Within RPA@r2SCAN, Be4S3O in No. 215 is found to have a BeS–BeO mixing energy (F-43m endmembers as reference) of 194.2 meV atom⁻¹.